Computed values

Task: estimate the HSE06 on r²SCAN geometries result for a Ga atom (bonded to 4 O; 3.08 Å from the defect) at interstitial H (charge -1; as H on metal; nearest metals In at 1.8 Å, Zn at 2.1 Å, In at 2.8 Å, Ga at 3.1 Å and Zn at 3.3 Å) in amorphous InGaZnO4 (cooled at 270 K/ps) (remark: such values missed their lab check; a learned potential made the glass; usually not the lowest form at this charge; includes a lasting rearrangement of the glass).
Answer: quadrupole coupling C_Q of ⁷¹Ga 21.3 MHz

Task: estimate the r2SCAN result for a Ga atom (bonded to 5 O at 1.87 to 2.01 Å) (the higher in coupling of 2 such) in amorphous Ga2O3 (defect-free, quenched sample 2) (remark: such values missed their lab check; a learned potential made the glass).
Answer: quadrupole coupling C_Q of ⁷¹Ga 22.7 MHz and field-gradient asymmetry η 0.61

Q: What does r²SCAN with semicore states give for a Ga atom (bonded to 4 O at 1.83 to 1.91 Å) in amorphous 1:3:2 indium-gallium-zinc oxide (pristine, quenched model 5) (remark: such values missed their lab check; a learned potential made the glass; the sign means little, as η is near 1)?
A: The quadrupole coupling C_Q of ⁷¹Ga is -12.5 MHz.